compound, case, functional, remark, Gibbs free energy of the intermediate (adduct) relative to the separated reactants at 25 °C [kJ/mol]
F⁻ attack on a Si(OSiH3)2F-OSiH3 cluster representing SiO2 with Si–O bond rupture in aqueous medium, "associative pathway, 3 additional explicit waters, etchant concentration 1 mol/L", DLPNO-CCSD(T)/CBS//B3LYP-D4 plus ωB97M-V/SMD solvation, this method missed its lab check, 9.0